First-principles data

We ran r²SCAN on Nb_Mo (next to 4 S and 2 Se) in MoS3SeV (P1) (1/4 substitution) and found that its electronic density of states near the Fermi level (within about 0.4 eV) is 0.401 states/eV per atom, its spin polarization P close to the Fermi level is -26.03 %, its total spin moment per cell is 3.627 Bohr magnetons and its maximum atom-resolved spin moment is 0.930 Bohr magnetons.
When the (010) surface of FeNi5 (Cmmm) (15.6 Å film) is calculated with HSE06, the electronic density of states near the Fermi level (within about 0.2 eV) is 0.251 states/eV per atom and the maximum atom-resolved spin moment is 3.454 Bohr magnetons.
When the (100) surface of TaNb2Ge2 (P4/mbm) (3.4 Å film) is calculated with HSE06, the work function is 4.29 eV.
When Ba2Pb6Se5S3 (I4/mmm) is calculated with HSE06, the mass density is 6.918 g/cc, the average nearest-neighbour interatomic distance is 3.022 Å, the lattice parameter a is 6.223 Å, the lattice constant c is 24.90 Å, the average distance from S to its 6 nearest neighbors is 3.094 Å and the average distance from Se to its 6 nearest neighbors is 3.123 Å.
We ran r²SCAN on Tl_Al in AlTi4 (C2/c) (1/6 substitution) and found that its lattice parameter a is 7.173 Å, its b is 13.38 Å, its lattice constant c is 4.475 Å, its mean distance between the dopant and its 13 nearest neighbours is 3.005 Å and its volumetric strain based on volume per atom is 1.327 %.
When the (111) surface of Mg8SiSn3 (Pm-3m) (11.5 Å slab) is calculated with HISS, the calculated smallest valence-to-conduction band gap at the same k-point is 0.824 eV.
We ran mBJ on Al2Ga3InSSe5 (Cm) and found that its hole effective mass mh* harmonically averaged over directions is 0.499 mₑ.
We ran HISS on Mn2SiTa (Fm-3m) and found that its electronic density of states near the Fermi level (within about 0.4 eV) is 0.455 states/eV per atom, its spin polarization P close to the Fermi level is -99.97 % and its maximum atom-resolved spin moment is 0.832 Bohr magnetons.
When Au substituting for Ti in Ti3Pt (Pm-3n) (1 in 24) is calculated with PBEsol+DMFT, the largest persistent d-electron local moment in the paramagnet is 0.198 Bohr magnetons and the maximum instantaneous local moment of a d shell is 1.644 Bohr magnetons.
We ran PBEsol+DMFT on Cl_Cu^0 (4-fold site) in Cl3CuRb (I4/mmm) (supercell of 30 atoms) and found that its largest persistent d-electron local moment in the paramagnet is 0.032 Bohr magnetons and its maximum instantaneous local moment of a d shell is 0.520 Bohr magnetons.
We ran vdW-DF-cx on the (100) surface of Ba3Ga2Pd2 (Immm) (8.7 Å slab) (remark: doubtful: it includes the strain energy of another functional's geometry) and found that its γ_surf is 0.84 J/m^2.
We ran r²SCAN on Cu2LaO4Y (P-3m1) and found that its lattice parameter a is 3.696 Å and its lattice constant c is 11.31 Å.
We ran SevenNet-0 (machine-learned potential) on Ba2GaMg2 (C2/c) and found that its frequency of the lowest Γ-point optical mode (negative values denote imaginary frequencies) is 45.16 cm-1.
We ran OFR2 on Fe3In2Ni3Pt8 (Fmm2) and found that its net magnetic moment μ is 0.83 μB per atom.
When a (110) thin film of InMgPt (about 11 Å thick, with lead in place of the outermost indium) is calculated with HSE06, the calculated band gap is 0.00 eV.
When the (001) surface of Bi2Ni3Te2 (C2/m) (11.5 Å slab) is calculated with LDA (remark: doubtful: it includes the strain energy of another functional's geometry), the γ_surf is 0.55 J/m^2.
We ran PBEsol on In_Mg^0 in Hf4In5Mg (P4/mmm) (40-atom host supercell, chemical potentials taken from the elemental phases) and found that its energy of formation is 0.53 eV.
When the (110) surface of Cu2GaMn (Fm-3m) (8.3 Å slab) is calculated with PBEsol, the electronic density of states near the Fermi level (within about 0.2 eV) is 0.462 states/eV per atom and the maximum atom-resolved spin moment is 3.915 Bohr magnetons.
When BaSrCaAg3O6 (Cm) is calculated with r²SCAN, the heat of formation is -1.63 eV/atom.
We ran LDA on the (100) surface of Al2GaV5 (I4/mmm) (5.5 Å slab) and found that its work function is 4.68 eV.
When inverse Heusler Fe2CoSi (F-43m) is calculated with r2SCAN+rVV10, the electronic density of states near the Fermi level (within about 0.2 eV) is 0.507 states/eV per atom, the Fermi velocity averaged over the Fermi surface is 3.881 10⁵ m/s, the spin polarization P close to the Fermi level is -5.46 % and the maximum atom-resolved spin moment is 2.824 Bohr magnetons.
We ran HSE06 on the (100) surface of Ga2LaPdZn (I-4m2) (6.5 Å slab) and found that its calculated band gap is 0.00 eV.
When the (100) surface of BaBiFS2 (P4/nmm) (8.4 Å slab) is calculated with HSE06, the average nearest-neighbour interatomic distance is 2.529 Å, the z_max − z_min of the slab's atomic positions is 6.798 Å and the shortest interatomic distance is 2.394 Å.
When Ge_Ag^0 in Ag2CaGe2 (I4/mmm) (25-atom host supercell, chemical potentials taken from the elemental phases) is calculated with PBEsol, the energy of formation is 0.28 eV.
We ran AM05 on W substituting for Ti in tetragonal SrTiO3 (I4/mcm) (1 in 8) and found that its calculated electronic gap between occupied and empty levels is 0.000 eV.
When the (010) surface of PbSnSTe (P21/m) (6.5 Å film) is calculated with HSE12, the calculated band gap is 1.02 eV.
We ran PET-MAD-S 1.6 (machine-learned potential) on Hf3TaSiC (Aem2) and found that its isotropic shear modulus μ (Hill approximation) is 104.4 GPa, its Hill-averaged Young's modulus is 257.3 GPa, its highest Γ-point phonon frequency of the simulation cell is 448.9 cm-1, its polycrystalline Poisson's ratio ν (Hill average) is 0.233, its longitudinal wave velocity of the polycrystalline aggregate is 4.782 km s⁻¹ and its aggregate shear-wave velocity VS is 2.823 km s⁻¹.
When the (100) surface of CaGaSiZn2 (I-4m2) (6.0 Å slab) is calculated with LDA (remark: doubtful: it includes the strain energy of another functional's geometry), the γ_surf is 1.09 J/m^2.
When the (010) surface of AuBaBiPtSb (P21/m) (9.6 Å slab) is calculated with r2SCAN+D3(BJ)+SOC, the work function is 3.71 eV.
When Y_Co^0 in B4Co4TaY (P4/mmm) (40-atom host supercell, chemical potentials taken from the elemental phases) is calculated with r²SCAN, the energy of formation is 5.44 eV.
We ran AM05 on AgNiO4Pt (Imma) and found that its electronic density of states near the Fermi level (within about 0.4 eV) is 0.282 states/eV per atom, its spin polarization P close to the Fermi level is 56.01 % and its maximum atom-resolved spin moment is 0.739 Bohr magnetons.
We ran PBEsol on Cu3Ir (P63/mmc) and found that its mean atomic volume is 12.1 Å³ per atom.